Calculations on a neutral H interstitial in CsVS2O8 (space group P-3) (36-atom cell) with DFT-PBEsol yield a net spin magnetization integrated over the cell of 7 μ_B and a highest spin magnetic moment among all atomic sites of 1.849 μ_B.
With vdW-DF2, we obtain for a neutral W vacancy (site 3 of 3) in W2Se3Te (space group P-6m2) (36-atom cell) (remark: doubtful: the moment doesn't fit the electron count, so bands are partly filled on this k-mesh) a net spin magnetization integrated over the cell of 0.736 μ_B and a highest spin magnetic moment among all atomic sites of 0.079 μ_B.
Calculations on V_{H}× in tetragonal BeH₂ (space group I4̄2d) (48-atom cell) with DFT-PBEsol yield a net spin magnetization integrated over the cell of 1 μ_B and a highest spin magnetic moment among all atomic sites of 0.057 μ_B.
With DFT-PBEsol, we obtain for Cu substituting for Ga (3-fold site) in FeGa3 (space group P42/mnm) (1 in 24) (remark: doubtful: the moment doesn't fit the electron count, so bands are partly filled on this k-mesh) a net spin magnetization integrated over the cell of 1.808 μ_B and a highest spin magnetic moment among all atomic sites of 0.913 μ_B.
With DFT-HSE06, we obtain for a neutral Cl vacancy in a sheet of CoCl3 (32-atom cell) a net spin magnetization integrated over the cell of 3 μ_B and a highest spin magnetic moment among all atomic sites of 2.603 μ_B.
Calculations on Br_{Cl} (5-fold site) in monoclinic CuFrCl₃ (space group C2/c) (1 in 18) with r²SCAN+rVV10 yield a net spin magnetization integrated over the cell of 6 μ_B and a highest spin magnetic moment among all atomic sites of 0.583 μ_B.
Calculations on Pt substituting for Cu in CuPN2 (space group I-42d) (1 in 8) with DFT-r2SCAN yield a net spin magnetization integrated over the cell of 1 μ_B and a highest spin magnetic moment among all atomic sites of 0.511 μ_B.
With SCAN, we obtain for In_{Ca} in trigonal Ca₂SrO₃ (space group P3̄m1) (1 in 8) a net spin magnetization integrated over the cell of 0.998 μ_B and a highest spin magnetic moment among all atomic sites of 0.311 μ_B.